Computed values

decomposition of adsorbed Ru(CH₂CHCHCH₂)(CO)₃ to adsorbed Ru(CO)₃ and CH₂CHCHCH₂ over the ruthenium (0001) surface with 1.9 preadsorbed CH₂CHCHCH₂ per square nanometer, surface cell area 1.59 nm² by rev-vdW-DF2 (remark: this method missed its lab check on clean surfaces' barriers) -> transition-state energy referenced to the vapour-phase reactant -2.99 eV, coverage-induced shift of the transition-state energy from its clean-surface value, both relative to the gas phase 0.92 eV